[PBEsol] tetragonal SrTiO3 [I4/mcm], neutral H interstitial, 40-atom cell (remark: doubtful: the cells may differ in a second way, such as a distortion that only some of them made, so their differences needn't come from the stated change): largest shift of a host atom = 0.392 Å
[SevenNet-l3i5 (machine-learned potential)] Sc6MnBi2 [P-62m]: bulk modulus = 62 GPa
[PBEsol] TaCoNi2 [I-4m2]: energy of formation = -0.3 eV/atom
[HSE06] Ti5Co6Cu [No. 12], neutral cobalt-site vacancy (VCo) (14-fold site), 24-atom cell, from the pure elements (remark: doubtful: it includes the strain energy of another functional's geometry): defect formation energy = 0.6 eV
[OFR2] Ni [Fm-3m], Nb substituting for Ni, 1 in 27: density of states within about 0.4 eV of the Fermi level = 1.337 states/eV per atom, spin polarisation near the Fermi level = -57.68 %, largest spin moment on one atom = 0.634 μB
[HSE06] tungsten diarsenide [No. 12], tin atom occupying a tungsten lattice site (SnW), 25% Sn: density of states within about 0.4 eV of the Fermi level = 0.244 states/eV per atom
[LDA] Mg5Cu [No. 189], (10-10) surface, 18.4 Å film: work function = 3.5 eV
[r2SCAN+SOC] NiSnSb [No. 31], cobalt atom occupying a nickel lattice site (CoNi), 1 in 8: density of states within about 0.4 eV of the Fermi level = 0.381 states/eV per atom
[r2SCAN] Ti8Zn [No. 139], (001) surface, 5.9 Å film: mean distance to the nearest neighbour = 2.728 Å, distance between the film's outermost nuclei = 3.691 Å, shortest distance between two atoms = 2.706 Å
[rVV10] HfZr2TiTe8 [P2/m], Sb substituting for Te (next to 1 Ti and 2 Zr), 1 in 16: density of states within about 0.4 eV of the Fermi level = 0.404 states/eV per atom
[LDA] ordered BaTe0.5Se0.5 [No. 123] (remark: doubtful: it includes the strain energy of another functional's geometry): energy of mixing from BaTe and BaSe in the Pm-3m structure = 22.49 meV/atom
[r2SCAN] VFeF6 [No. 148], nickel atom occupying an iron lattice site (Ni_{Fe}), 1 in 4 (remark: doubtful): theoretical gap between filled and empty levels = 0.000 eV
[PBEsol] Rb2CaZn2Se4 [No. 12], (010) surface, 6.2 Å film: electron affinity = 2.9 eV
[r2SCAN] VNiGa [P63/mmc], (11-20) surface, 4.1 Å film: work function = 4.9 eV
[LC-ωPBE] titanium disulfide [No. 141], palladium atom occupying a titanium lattice site (PdTi), 1 in 8: theoretical widest gap near the Fermi level = 4.990 eV, theoretical gap between filled and empty levels = 4.990 eV; vs experimental value: undoped TiS2 (P-3m1): band gap = 0.2 eV (approximate, degenerate semiconductor)
[PBEsol] CaPt2In [No. 194], (10-10) surface, 7.9 Å film: surface energy = 1.4 J/m2
[PBEsol] Ca8Mg2Rh [No. 12]: volume = 32 Å³/atom
[HSEsol] Na2AuSn3 [No. 194], tungsten atom occupying a sodium lattice site (WNa) (6-fold site), 1 in 8 (remark: doubtful: the moment doesn't fit the electron count, so bands are partly filled on this k-mesh): net spin moment of the cell = 2 μB, largest spin moment on one atom = 1.278 μB
[HSE06] CaPb [No. 123], (110) surface, 10.1 Å film (remark: doubtful): density of states within about 0.2 eV of the Fermi level = 0.347 states/eV per atom
[PBEsol] Al3SbAs2 [No. 44] (remark: doubtful): mean electronic relative permittivity = 10.55, long-wavelength refractive index (mean over directions) = 3.248
[rev-vdW-DF2] NaBa3Ru2O9 [P-3m1], neutral C interstitial, 30-atom cell: density of states within about 0.4 eV of the Fermi level = 0.501 states/eV per atom
[TASK] InGa3Al2As6 [No. 6], neutral arsenic-site vacancy (VAs) (site 2 of 6), 48-atom cell: theoretical widest gap near the Fermi level = 0.928 eV, theoretical gap between filled and empty levels = 0.000 eV
[r2SCAN] SrMn2Ge2 [No. 69]: bulk modulus = 59 GPa
[MS0] CdHg3Mg2O6 [P1] (remark: doubtful: it includes the strain energy of another functional's geometry): energy of formation = -1.2 eV/atom